DFT results

With r2SCAN+SOC, we obtain for Ag_Ir (site 2 of 3) in Ir₅V₃ (Amm2) (1 out of 20) an electronic density of states near the Fermi level (within about 0.4 eV) of 0.781 states/eV per atom.